Crystal & Theory & Remark & Result \\
\hline
a-Ge$_{35}$Se$_{29}$Te$_{22}$Sb$_{14}$ & r2SCAN+rVV10 & a learned potential made the glass & high-frequency dielectric constant 15.3; static dielectric constant 32.8 \\
a-Si$_{0.65}$Ge$_{0.15}$B$_{0.11}$La$_{0.09}$O$_{1.9}$ & r2SCAN+rVV10 & a learned potential made the glass; this method failed its lab check; its conductivities tend to be low & Allen–Feldman κ at 600 K 0.792 W/m-K \\